Task: estimate the HISS result for an O vacancy near the interface of HfO2/SiO2 on Si0.75Ge0.25(001) strained to Si (2.5 Å into the amorphous SiO2 from interface 1, the upper (001) face of Si0.75Ge0.25 against SiO2, at a site bonded to 2 Si) (remark: one site in one model; shallow levels aren't counted).
Answer: stable charge across the gap of Si0.75Ge0.25 0.00 e

Q: What does HISS give for the V_SiH_4 complex near the SiO2/Si0.75Ge0.25(110) interface with the Si0.75Ge0.25 strained to Si (distance from interface 1 into the Si0.75Ge0.25: 2.9 Å) (remark: one site in one model; shallow levels aren't counted)?
A: The stable charge across the gap of Si0.75Ge0.25 is 0.00 e.

Q: What does r2SCAN meta-GGA give for B on Si's site with added H near the interface of pseudomorphic Si0.75Ge0.25 on Si(001) (distance from interface 1 into the Si0.75Ge0.25: 3.4 Å) (remark: one site in one model; shallow levels aren't counted)?
A: The stable charge across the gap of Si0.75Ge0.25 is 0.00 e.